Calculated properties

| compound | space group | case | theory | remark | effective vibrational energy ħΩ of the charge 0 state along the 0/-1 configuration coordinate [meV] | Franck–Condon energy E_FC in final charge state -1, from the ground-state geometry of initial charge state 0 [eV] | Huang–Rhys factor in charge state -1, starting from the geometry of charge state 0 | effective vibrational energy ħΩ of the charge -1 state along the 0/-1 configuration coordinate [meV] | spectral width of the emission at T = 0 K (e⁻ capture, initial q = 0) [eV] |
|---|---|---|---|---|---|---|---|---|---|
| 4H-SiC | P63mc | Be on Si's site next to interstitial H, on the quasi-cubic site of Si, net spin 1 μB at charge 0 and 0 μB at charge -1, in a metastable form at charge -1 | DFT-HSE06 | such values missed their lab check | 49 | 0.44 | 5.5 | 73 | 0.47 |